Calculated properties

reaction Me-amd* + O* → CH3NC(CH2)NCH3* + OH* on Ru(10-11), Me-amd: N,N'-dimethylacetamidinate / harmonic transition-state theory on rev-vdW-DF2 (remark: this method missed its lab check on barriers; the barrier may be too low, as DFT didn't follow the whole path) / log10 of the forward rate constant in s⁻¹ at 200 °C, per site at unit coverages -0.3 / log10 of the forward rate constant in s⁻¹ at 300 °C, per site at unit coverages 1.9 / log10 of the forward rate constant in s⁻¹ at 400 °C, per site at unit coverages 3.5 / log10 of the site-normalized backward rate constant in s⁻¹ at unit coverages, 300 °C 5.2
the reaction Si2* → 2 Si* on Mo(321) / harmonic transition-state theory on r2SCAN+rVV10//rev-vdW-DF2 (remark: the same calculation in rev-vdW-DF2 missed its lab check on barriers; an adsorbate's atoms are at most weakly bonded to each other) / log10 of the forward rate coefficient in s⁻¹ at 200 °C 7.9 / log10 of the forward rate coefficient in s⁻¹ at 300 °C 8.7 / log10 of the forward rate coefficient in s⁻¹ at 400 °C 9.3